{"compound": "HfPN3", "space_group": "Amm2", "system": "As substituting for P, 1 in 6", "method": "PBEsol", "substitution energy E_sub [eV]": 2.49}